Computed values

## HfO(SO4) (space group C2/c)
r²SCAN results
electron effective mass along a: 0.86 m₀
electron effective mass along [010]: 18 m₀

## Cs2OsO4 (space group Cmcm)
r2SCAN+rVV10 results
electron effective mass along a: 5.7 m₀
c-axis electron effective mass: 16 m₀
electron effective mass along [010]: 38 m₀

## C13H19NO7 (space group P21)
r2SCAN+rVV10 results
electron effective mass along [010]: 2.9 m₀

## CmHCl2 (space group R3m)
r2SCAN+rVV10 results
in-plane (ab) electron effective mass: 8.3 m₀

## Rb2AgNbS4 (space group Fddd)
r2SCAN+rVV10 results
electron effective mass along a: 2.1 m₀
electron effective mass along [010]: 3.2 m₀
c-axis electron effective mass: 7.4 m₀

## C10H9NO6Zn (space group P-1)
r2SCAN+rVV10 results
electron effective mass along a direction 13° from [111]: 3.2 m₀
conduction-band effective mass at 22° from the a axis: 4.7 m₀
effective electron mass at 17° to the c direction: 11 m₀

## Ag2HfF6 (space group P42/mnm)
r²SCAN results
in-plane (ab) electron effective mass: 0.61 m₀
c-axis electron effective mass: 0.59 m₀

## TlAgB2Cl8 (space group R-3)
r2SCAN+rVV10 results
in-plane (ab) electron effective mass: 1.1 m₀
c-axis electron effective mass: 1.3 m₀

## double perovskite NaPr2IrO6
r²SCAN results
effective electron mass at 4° to the c direction: 5.3 m₀
effective electron mass at 4° to the a* axis: 13 m₀
electron effective mass along [010]: 32 m₀

## LiNb3O8 (space group Cm)
r²SCAN results
electron effective mass along [010]: 2.6 m₀
electron effective mass along a: 6.2 m₀

## CaAgP (space group Pnma)
r²SCAN results
c-axis electron effective mass: 0.24 m₀
electron effective mass along [010]: 0.27 m₀
electron effective mass along a: 0.29 m₀

## C16H10Br2O3 (space group P-1)
r2SCAN+rVV10 results
electron effective mass along a direction 5° from [1−1−1]: 2.4 m₀
electron effective mass along a direction 21° from [11−1]: 23 m₀
electron effective mass along a direction 24° from [101]: 42 m₀

## C4H10N3O5P (space group P-1)
r2SCAN+rVV10 results
effective electron mass along a direction 6° from [010]: 1.7 m₀
electron effective mass along a: 6.2 m₀

## chalcopyrite CuBS2
r²SCAN results
in-plane (ab) electron effective mass: 0.38 m₀
c-axis electron effective mass: 0.76 m₀

## BaZnTiSe4 (space group P4/nbm)
r2SCAN+rVV10 results
in-plane (ab) electron effective mass: 2.1 m₀
c-axis electron effective mass: 0.79 m₀

## Sr2GdOsO6 (space group P21/c)
r²SCAN results
electron effective mass at 2° from the normal to the ab plane: 0.56 m₀
electron effective mass along [010]: 1.1 m₀
conduction-band effective mass at 2° from the a axis: 1.1 m₀

## wurtzite BeTe
r²SCAN results
in-plane (ab) electron effective mass: 0.27 m₀
c-axis electron effective mass: 1.3 m₀

## KCu(SO4)2 (space group C2/m)
r²SCAN results
electron effective mass along [010]: 1.3 m₀

## Mg2UMoO6 (space group R3)
r2SCAN+U results
in-plane (ab) electron effective mass: 4.5 m₀
c-axis electron effective mass: 3.7 m₀

## NaPaI4 (space group C2/m)
r2SCAN+rVV10 results
electron effective mass along [010]: 1.2 m₀
electron effective mass at 12° from the normal to the ab plane: 6.3 m₀
conduction-band effective mass at 12° from the a axis: 11 m₀

## Tl2SrMgF6 (space group C2/m)
r²SCAN results
electron effective mass m* parallel to the reciprocal axis a*: 0.29 m₀
electron effective mass along [010]: 0.73 m₀
c-axis electron effective mass: 0.75 m₀

## In2Ga3P3S3 (space group Pmm2)
r²SCAN results
electron effective mass along [010]: 0.17 m₀
electron effective mass along a: 0.19 m₀
c-axis electron effective mass: 0.22 m₀

## PtP2S6 (space group C2)
r2SCAN+rVV10 results
conduction-band effective mass at 2° from the a axis: 0.75 m₀
electron effective mass along [010]: 1.1 m₀
electron effective mass at 2° from the normal to the ab plane: 1.5 m₀

## KBe2P3O10 (space group C2/c)
r²SCAN results
conduction-band effective mass at 2° from the a axis: 0.53 m₀
electron effective mass along [010]: 0.57 m₀
electron effective mass at 2° from the normal to the ab plane: 0.59 m₀

## HoHP4O12 (space group P21/c)
r²SCAN results
electron effective mass along [010]: 0.54 m₀
effective electron mass at 7° to the a* axis: 0.55 m₀
effective electron mass at 7° to the c direction: 0.57 m₀

## InGaS3 (space group Cmc21)
r2SCAN+rVV10 results
electron effective mass along a: 0.24 m₀
c-axis electron effective mass: 0.27 m₀
electron effective mass along [010]: 0.28 m₀

## TaHPo2 (space group R3m)
r2SCAN+rVV10 results
in-plane (ab) electron effective mass: 0.54 m₀
c-axis electron effective mass: 0.39 m₀

## FrK2Ag3Sb2 (space group R-3m)
r2SCAN+rVV10 results
in-plane (ab) electron effective mass: 0.22 m₀
c-axis electron effective mass: 0.52 m₀

## NaSn2VCl8 (space group P2/m)
r2SCAN+U+rVV10 results
c-axis electron effective mass: 2.3 m₀

## Cs3AcPu2S6 (space group C2/m)
r2SCAN+rVV10 results
electron effective mass along a: 31 m₀

## Pb6(Te2O6)(TeO3)2Br4 (space group C2/m)
r²SCAN results
electron effective mass along [010]: 0.38 m₀
effective electron mass at 10° to the a* axis: 0.60 m₀
effective electron mass at 10° to the c direction: 2.3 m₀

## Li3Sc3ZrSe8 (space group R-3m)
r²SCAN results
in-plane (ab) electron effective mass: 0.60 m₀
c-axis electron effective mass: 1.1 m₀